Calculated properties

r2SCAN gives InGa3N4 in Cm, no. 8 a centre wavenumber of the strongest Raman band of 683 cm-1, a Raman peak area percent (strongest line) of 18, a Raman efficiency (strongest line) of 100 ×10⁻⁹ per cm per sr, a total Raman scattering efficiency of 550 ×10⁻⁹ per cm per sr and a ⟨ε∞⟩ of 6.02.